Computed values

crystal  space group  experiment  functional  result
K3Nb3O6(BO3)2  P31m  -  PBE  density 3.70 g/cm³; energy above competing phases -14 meV/atom; cohesive energy 6.21 eV/atom
Ti8CoNi9Sn8  P-42m  -  r²SCAN  density 7.55 g/cm³; energy above competing phases 38 meV/atom; cohesive energy 4.74 eV/atom; states at Fermi level 0.19 per eV per atom
Ba2NiOsO6  Fm-3m  -  r²SCAN+U  density 7.88 g/cm³; energy above competing phases -23 meV/atom; states at Fermi level 0.60 per eV per atom
Pt2Al2Sn  P63/mmc  -  r²SCAN  density 10.16 g/cm³; energy above competing phases 51 meV/atom; cohesive energy 5.21 eV/atom; states at Fermi level 0.31 per eV per atom
CuBr-IV  -  CuBr (F-43m): density 5.05 g/cm³  r²SCAN+D4  density 5.51 g/cm³; energy above competing phases 55 meV/atom
CaAu2Si2  I4/mmm  -  r²SCAN  density 8.63 g/cm³; cohesive energy 4.16 eV/atom; states at Fermi level 0.26 per eV per atom
Rb4P2O7  Cm  -  r²SCAN  density 3.47 g/cm³; energy above competing phases 26 meV/atom; cohesive energy 4.66 eV/atom
La3NdFe4O12  Pm  -  r²SCAN+U  density 6.67 g/cm³; energy above competing phases 1 meV/atom